Calculated properties

1. Ru-on-Ru(10-15) thermal ALD (CpRu(CO)2Et → O<sub>2</sub> → H<sub>2</sub>), doses: 10 Pa for 2 s then 100 Pa for 10 s then 100 Pa for 10 s, with 5 s purges: a mean-field microkinetic model on optB88-vdW//rev-vdW-DF2 (worse than guessing on published processes) (remark: this model missed its lab check; every site acts as a step edge in the model; the precursor already loosens a ligand as it lands; the model has no sink for the precursor's carbon, so any that stays limits growth; no sign that the precursor is stable) maximum deposition temperature within the ALD window, scanned from 50 to 400 °C 400 °C
2. thermal ALD of Mo on Mo(110) from MoH2Cp2, then O2, then CH3OH, doses: 10 Pa for 2 s then 100 Pa for 10 s then 100 Pa for 10 s, with 5 s purges: a mean-field microkinetic model on rev-vdW-DF2 (worse than guessing on published processes) (remark: this model missed its lab check; the model has no sink for the precursor's carbon, so any that stays limits growth; no sign that the precursor is stable; saturation is unsure, as dense layers rebuild the surface; rests on which adsorbates are assumed to crowd each other; the precursor may go on decomposing, so the real window may end far lower; the film may be impure) maximum deposition temperature within the ALD window, scanned from 50 to 400 °C 400 °C
3. thermal ALD of Ir on Ir(111) from Ir(C2H4)2Cp, then H2O2, doses: 10 Pa for 2 s then 100 Pa for 10 s, with 5 s purges: a mean-field microkinetic model on optB88-vdW//rev-vdW-DF2 (worse than guessing on published processes) (remark: this model missed its lab check; the model has no sink for the precursor's carbon, so any that stays limits growth; no sign that the precursor is stable; near this end, the outcome rests on a by-product's vapour pressure, which is very unsure) maximum deposition temperature within the ALD window, scanned from 50 to 400 °C 400 °C
4. thermal Ni<sub>2</sub>Si ALD with Ni(CH<sub>2</sub>CHCH<sub>2</sub>)<sub>2</sub> as the precursor followed by SiHCl<sub>3</sub> and then H<sub>2</sub> as co-reactants on the Ni-terminated (100) face of δ-Ni<sub>2</sub>Si (b axis shortest, c axis longest), doses: 10 Pa for 2 s then 100 Pa for 10 s then 100 Pa for 10 s, with 5 s purges: a mean-field microkinetic model on r²SCAN+rVV10//rev-vdW-DF2 (worse than guessing on published processes) (remark: this model missed its lab check; growth from the precursor alone may be false; the precursor already loosens a ligand as it lands; the model has no sink for the precursor's carbon, so any that stays limits growth; no sign that the precursor is stable) maximum deposition temperature within the ALD window, scanned from 50 to 400 °C 150 °C
5. plasma-free ALD of Rh metal on Rh(211) by successive pulses of Rh(CH<sub>2</sub>CHCH<sub>2</sub>)(CO)<sub>2</sub>, O<sub>2</sub> and H<sub>2</sub>, doses: 10 Pa for 2 s then 100 Pa for 10 s then 100 Pa for 10 s, with 5 s purges: a mean-field microkinetic model on optB88-vdW//rev-vdW-DF2 (worse than guessing on published processes) (remark: this model missed its lab check; every site acts as a step edge in the model; the precursor already loosens a ligand as it lands; the model has no sink for the precursor's carbon, so any that stays limits growth; no sign that the precursor is stable; saturation is unsure, as dense layers rebuild the surface) maximum deposition temperature within the ALD window, scanned from 50 to 400 °C 325 °C
6. thermal ALD of NbSi<sub>2</sub> on Si-terminated NbSi<sub>2</sub>(10-12) using Nb(N(CH<sub>3</sub>)<sub>2</sub>)5 followed by SiH<sub>2</sub>I<sub>2</sub>, doses: 10 Pa for 2 s then 100 Pa for 10 s, with 5 s purges: a mean-field microkinetic model on rev-vdW-DF2 (worse than guessing on published processes) (remark: this model missed its lab check; growth from the precursor alone may be false; the model has no sink for the precursor's carbon, so any that stays limits growth; no sign that the precursor is stable; some by-products' volatility is assumed; saturation is unsure, as dense layers rebuild the surface; rests on which adsorbates are assumed to crowd each other; the precursor may go on decomposing, so the real window may end far lower; the film may be impure) maximum deposition temperature within the ALD window, scanned from 50 to 400 °C 350 °C
7. three-pulse thermal ALD process for IrAl with Ir(CH<sub>2</sub>CHCH<sub>2</sub>)<sub>3</sub> first, Al(CH<sub>3</sub>)<sub>3</sub> second and H<sub>2</sub> third on Al- and Ir-co-terminated IrAl(110), doses: 10 Pa for 2 s then 100 Pa for 10 s then 100 Pa for 10 s, with 5 s purges: a mean-field microkinetic model on r²SCAN+rVV10//rev-vdW-DF2 (worse than guessing on published processes) (remark: this model missed its lab check; the model has no sink for the precursor's carbon, so any that stays limits growth; no sign that the precursor is stable) maximum deposition temperature within the ALD window, scanned from 50 to 400 °C 300 °C